gamma-CuMoO4 | r²SCAN+U (remark: without LO-TO splitting) | highest-frequency Γ mode without LO–TO splitting 981 1/cm
Ca2HfO4 (space group Pbam) | r²SCAN (remark: without LO-TO splitting) | highest-frequency Γ mode without LO–TO splitting 665 1/cm
PbAl2O4 (space group Ama2) | r²SCAN0 (remark: without LO-TO splitting) | highest-frequency Γ mode without LO–TO splitting 917 1/cm
Zr3TiSn4O12 (space group Pm) | r²SCANh (remark: without LO-TO splitting) | highest-frequency Γ mode without LO–TO splitting 767 1/cm
ZrMoO5 (space group C2/c) | r²SCANh (remark: without LO-TO splitting) | highest-frequency Γ mode without LO–TO splitting 995 1/cm
Ga3SiCN3 (space group Pm) | r²SCAN (remark: without LO-TO splitting) | highest-frequency Γ mode without LO–TO splitting 796 1/cm
MnNbCl6 (space group P-31c) | r²SCAN+U (remark: without LO-TO splitting) | highest-frequency Γ mode without LO–TO splitting 352 1/cm
Mg4Se3S (space group R3m) | r²SCAN+rVV10 (remark: without LO-TO splitting) | highest-frequency Γ mode without LO–TO splitting 375 1/cm